Computed values

* C28H24Co2N6O12 (space group P-1): r2SCAN+rVV10 electrons per atom (filled shells, C 2p) 2.5, band centre from the valence band top (filled shells, C 2p) -5.73 eV, electrons per atom (filled shells, O 2p) 4.8, band centre from the valence band top (filled shells, O 2p) -4.11 eV
* Ni2Rh9Cu (space group P4/mmm): r2SCAN meta-GGA electrons per atom (filled shells, Ni 3d) 8.7, band centre from the Fermi level (filled shells, Ni 3d) -2.37 eV, electrons per atom (filled shells, Rh 4d) 8.2, band centre from the Fermi level (filled shells, Rh 4d) -2.99 eV, electrons per atom (filled shells, Cu 3d) 9.7, band centre from the Fermi level (filled shells, Cu 3d) -2.88 eV
* Ba3CdTa2O9 (space group P-3m1): r2SCAN meta-GGA electrons per atom (filled shells, O 2p) 5.1, band centre from the valence band top (filled shells, O 2p) -1.80 eV
* C16H16Cl2O2Sn (space group Cc): r2SCAN+rVV10 electrons per atom (filled shells, Sn 5s) 1.1, band centre from the valence band top (filled shells, Sn 5s) -6.09 eV, electrons per atom (filled shells, Sn 5p) 1.5, band centre from the valence band top (filled shells, Sn 5p) -2.58 eV, electrons per atom (filled shells, H 1s) 0.7, band centre from the valence band top (filled shells, H 1s) -4.80 eV
* KNiScCl6 (space group P312): r2SCAN+U+rVV10 electrons per atom (filled shells, K 3p) 6.0, band centre from the valence band top (filled shells, K 3p) -11.22 eV, electrons per atom (filled shells, Ni 3d) 8.3, band centre from the valence band top (filled shells, Ni 3d) -2.77 eV, electrons per atom (filled shells, Sc 3d) 1.5, electrons per atom (filled shells, Cl 3p) 5.5
* Rb2Ag2VTe4 (space group C222): r2SCAN+rVV10 electrons per atom (filled shells, Rb 4p) 6.0, band centre from the Fermi level (filled shells, Rb 4p) -11.85 eV, electrons per atom (filled shells, Ag 4d) 9.9, band centre from the Fermi level (filled shells, Ag 4d) -4.45 eV, electrons per atom (filled shells, V 3d) 3.8, band centre from the Fermi level (filled shells, V 3d) -1.85 eV
* CrTh3N6 (space group Cmc2_1): r2SCAN meta-GGA electrons per atom (filled shells, N 2p) 3.9, band centre from the valence band top (filled shells, N 2p) -2.13 eV
* Pb2V3O9 (space group Cc): r2SCAN+U electrons per atom (filled shells, Pb 6s) 1.9, band centre from the valence band top (filled shells, Pb 6s) -6.22 eV, electrons per atom (filled shells, Pb 6p) 0.8, band centre from the valence band top (filled shells, Pb 6p) -4.30 eV, electrons per atom (filled shells, V 3d) 2.9, band centre from the valence band top (filled shells, V 3d) -4.13 eV
* C3H12NNaO8P2 (space group P-1): r2SCAN+rVV10 electrons per atom (filled shells, N 2p) 3.8, band centre from the valence band top (filled shells, N 2p) -7.43 eV, electrons per atom (filled shells, H 1s) 0.5, band centre from the valence band top (filled shells, H 1s) -6.40 eV
* Ni3Ir (space group Imm2): r2SCAN meta-GGA electrons per atom (filled shells, Ni 3d) 8.8, band centre from the Fermi level (filled shells, Ni 3d) -2.22 eV, electrons per atom (filled shells, Ir 5d) 8.0, band centre from the Fermi level (filled shells, Ir 5d) -3.83 eV
* Ag2HgIBr3 (space group Cm): r2SCAN+rVV10 electrons per atom (filled shells, Ag 4d) 9.9, band centre from the valence band top (filled shells, Ag 4d) -2.62 eV, electrons per atom (filled shells, Hg 5d) 10, band centre from the valence band top (filled shells, Hg 5d) -6.56 eV, electrons per atom (filled shells, I 5p) 5.3, band centre from the valence band top (filled shells, I 5p) -2.34 eV
* BaRuAsF (space group P4/nmm): r2SCAN meta-GGA electrons per atom (filled shells, Ba 5p) 5.9, band centre from the Fermi level (filled shells, Ba 5p) -13.54 eV, electrons per atom (filled shells, Ru 4d) 7.5, band centre from the Fermi level (filled shells, Ru 4d) -2.22 eV, electrons per atom (filled shells, As 4s) 1.6, band centre from the Fermi level (filled shells, As 4s) -11.45 eV